DFT (r2SCAN) gives K2InGaSn4 (space group Cc, no. 9) (temperature: 600, carriers: holes, doping: 19) a polar optical phonon (POP) fraction of intrinsic hole scattering at 600 K of 69 %, a polar optical phonon scattering rate of holes in the pure crystal at 600 K of 17.9 per ps, a hole deformation potential of 2.6 eV, a clamped-ion permittivity ε∞ used for AMSET transport calculations of 20.4, a static dielectric constant used in AMSET of 22.9 and an effective phonon energy for polar optical scattering of 9 meV.
AMSET without the carriers' screening of phonons (r2SCAN's bands fitted to HSE06's, with spin-orbit coupling) predicts that CdZn2O3 (space group Cc, no. 9) has a polar optical phonon (POP) fraction of intrinsic hole scattering at 600 K of 83 %, a thermoelectric power factor (PF) anisotropy ratio, best/worst axis, with hole doping optimized for the best axis (AMSET, T = 600 K) of 1.1, a p-type PF_max (AMSET, best axis, 600 K) of 12.9 μW/(cm K²), a hole conductivity σp from AMSET (10¹⁹ holes/cm³, 600 K) of 5 S/cm and a μp from AMSET at 600 K and 10¹⁹ holes/cm³ of 3 cm2/V·s.
AMSET without the carriers' screening of phonons (r2SCAN's bands fitted to HSE06's, with spin-orbit coupling) predicts that ordered HgAs1.5P0.5 (space group P21, no. 4) has a polar optical phonon (POP) fraction of intrinsic hole scattering at 600 K of 89 %, a thermoelectric power factor (PF) anisotropy ratio, best/worst axis, with hole doping optimized for the best axis (AMSET, T = 600 K) of 2.6, a p-type PF_max (AMSET, best axis, 600 K) of 26.2 μW/(cm K²), a hole conductivity σp from AMSET (10¹⁹ holes/cm³, 600 K) of 23 S/cm and a μp from AMSET at 600 K and 10¹⁹ holes/cm³ of 14 cm2/V·s.
AMSET without the carriers' screening of phonons (r2SCAN's bands fitted to HSE06's, with spin-orbit coupling) predicts that β-FeP4 has a polar optical phonon (POP) fraction of intrinsic hole scattering at 600 K of 84 %, a thermoelectric power factor (PF) anisotropy ratio, best/worst axis, with hole doping optimized for the best axis (AMSET, T = 600 K) of 7.1, a p-type PF_max (AMSET, best axis, 600 K) of 123.1 μW/(cm K²), a hole conductivity σp from AMSET (10¹⁹ holes/cm³, 600 K) of 71 S/cm and a μp from AMSET at 600 K and 10¹⁹ holes/cm³ of 44 cm2/V·s.